gas-phase reaction Hf(CH3O)(MeCp)2(CH3) + cyclo[NHSiH2NHSiH2] → Hf(NHSiH2NHSiH2OCH3)(MeCp)2(CH3), second reactant: a molecular model of a silazane ring of two Si; surface modeled: silicon nitride
functional: transition-state theory with Eckart tunneling on ωB97M-V//ωB97X-D3(BJ)
remark: not checked against measurements; a structure keeps a stray imaginary mode; overstated, as the saddle lies below the reactants
log10 of the reaction probability per collision (100 °C, high-pressure limit): -5.6
log10 of the reaction probability per collision (200 °C, high-pressure limit): -5.9
log10 of the reaction probability per collision (300 °C, high-pressure limit): -6.2
log10 of the reaction probability per collision (400 °C, high-pressure limit): -6.3

amorphous Al₂O₃ surface with an OH density of 7.2 nm⁻², reaction [C6H6N]* + Mo(NtBu)2(NMe2)2 → NMe2* + [C6H6N]Mo(NtBu)2(NMe2) (Mo(NtBu)2(NMe2)2 = bis(tert-butylimido)bis(dimethylamido)molybdenum) at a full inhibitor layer of aniline (bound by aniline + OH* → C6H6N* + H2O; 4.5 per nm²), in-plane cell area 1.11 nm², pressure of the gas 10 Pa
functional: transition-state theory on HSE06-D3(BJ)//r²SCAN+rVV10
remark: not checked against measurements; a higher saddle may lie on the way; a surface atom is drawn up, over an unknown barrier; an inhibitor lifts off the surface, over an unknown barrier; from a constrained structure, not a true saddle; includes a rearrangement of the surface; one patch of a glass that a learned potential made; the slab has a lower form; the top may be a constrained point on the way into the layer; with estimated vibrations
log10 of the reaction probability per collision (250 °C): -36.2

clean (100)-oriented TiN surface, reaction [C4H7O]* + MoCl5 → Cl* + [C4H7O]MoCl4* at a full inhibitor layer of butanal (bound by butanal → C4H7O* + ½ H2; 5.6 per nm²), less one molecule per cell,, in-plane cell area 1.78 nm², pressure of the gas 10 Pa
functional: transition-state theory on rev-vdW-DF2//r²SCAN+rVV10
remark: not checked against measurements; an upper limit; with estimated vibrations
log10 of the reaction probability per collision (400 °C): -0.1

clean W(110), reaction WOCl4 → WOCl* + Cl* + Cl* + Cl* (in which further bonds part too), in-plane cell area 1.13 nm², pressure of the gas 10 Pa
functional: transition-state theory on optB88-vdW//r²SCAN+rVV10
remark: r2SCAN+rVV10 missed its lab check on sticking probabilities; an upper limit; no saddle was found
log10 of the reaction probability per collision (250 °C): 0.0

m-ZrO₂(1̄11) hydroxylated with 4.5 bridging OH nm⁻², reaction Ru(tmm)(CO)3 → Ru(tmm)(CO)2* + CO (Ru(tmm)(CO)3 = tricarbonyl(trimethylenemethane)ruthenium) at a full inhibitor layer of acetic acid (bound by AcOH + OH* → C2H3O2* + H2O; 4.5 per nm²), less one molecule per cell,, in-plane cell area 1.33 nm², pressure of the gas 10 Pa
functional: transition-state theory on r²SCAN+rVV10
remark: not checked against measurements; no saddle was found; the products lie above the transition state; with estimated vibrations
log10 of the reaction probability per collision (250 °C): -15.0

the gas-phase abstraction Ga(CH3)3 + H → Ga(CH2)(CH3)2 + H2
functional: transition-state theory with Eckart tunneling on ωB97M-V//ωB97X-D3(BJ)
log10 of the reaction probability per collision (100 °C, high-pressure limit): -6.0
log10 of the reaction probability per collision (200 °C, high-pressure limit): -5.2
log10 of the reaction probability per collision (300 °C, high-pressure limit): -4.6
log10 of the reaction probability per collision (400 °C, high-pressure limit): -4.2

reaction of NiCl₂ with Si₂H₆ to form Ni(SiH₃)Cl and SiH₃Cl in the gas phase
functional: transition-state theory with Eckart tunneling on ωB97M-V//ωB97X-D3(BJ) (ωB97X-V for some structures)
remark: not checked against measurements
log10 of the reaction probability per collision (100 °C, high-pressure limit): -11.2
log10 of the reaction probability per collision (200 °C, high-pressure limit): -9.7
log10 of the reaction probability per collision (300 °C, high-pressure limit): -8.7
log10 of the reaction probability per collision (400 °C, high-pressure limit): -8.0

addition channel of the gas-phase OsO₄ + HCHO reaction leading to OsO₂(HCOO)(OH)
functional: transition-state theory with Eckart tunneling on ωB97M-V//ωB97X-D3(BJ)
remark: not checked against measurements; may be far slower at low pressure
log10 of the reaction probability per collision (100 °C, high-pressure limit): -18.6
log10 of the reaction probability per collision (200 °C, high-pressure limit): -15.6
log10 of the reaction probability per collision (300 °C, high-pressure limit): -13.6
log10 of the reaction probability per collision (400 °C, high-pressure limit): -12.1

HfF₃ + HF abstraction channel of the gas-phase H + HfF₄ reaction
functional: transition-state theory with Eckart tunneling on ωB97M-V//ωB97X-D3(BJ)
remark: not checked against measurements; strong spin-orbit coupling is left out
log10 of the reaction probability per collision (100 °C, high-pressure limit): -15.2
log10 of the reaction probability per collision (200 °C, high-pressure limit): -12.3
log10 of the reaction probability per collision (300 °C, high-pressure limit): -10.4
log10 of the reaction probability per collision (400 °C, high-pressure limit): -9.1

SnCl₃ + HCl abstraction channel of the gas-phase H + SnCl₄ reaction
functional: transition-state theory with Eckart tunneling on ωB97M-V//ωB97X-D3(BJ)
log10 of the reaction probability per collision (100 °C, high-pressure limit): -5.9
log10 of the reaction probability per collision (200 °C, high-pressure limit): -5.0
log10 of the reaction probability per collision (300 °C, high-pressure limit): -4.4
log10 of the reaction probability per collision (400 °C, high-pressure limit): -4.0

reaction of VOCl₃ with SiH₄ to form VO(SiH₃)Cl₂ and HCl in the gas phase
functional: transition-state theory with Eckart tunneling on ωB97M-V//ωB97X-D3(BJ)
remark: not checked against measurements
log10 of the reaction probability per collision (100 °C, high-pressure limit): -25.4
log10 of the reaction probability per collision (200 °C, high-pressure limit): -20.7
log10 of the reaction probability per collision (300 °C, high-pressure limit): -17.6
log10 of the reaction probability per collision (400 °C, high-pressure limit): -15.4

the gas-phase reaction Ru(chd)(CO)2 + SiH3NHSiH3 → RuH(N(SiH3)2)(chd)(CO)2, second reactant: a molecular model of an imide bridge; surface modeled: silicon nitride; chd: 1,3-cyclohexadiene
functional: transition-state theory with Eckart tunneling on ωB97M-V//ωB97X-D3(BJ)
remark: not checked against measurements; part of the path wasn't followed, so the barrier may be higher
log10 of the reaction probability per collision (100 °C, high-pressure limit): -14.5
log10 of the reaction probability per collision (200 °C, high-pressure limit): -13.0
log10 of the reaction probability per collision (300 °C, high-pressure limit): -11.9
log10 of the reaction probability per collision (400 °C, high-pressure limit): -11.1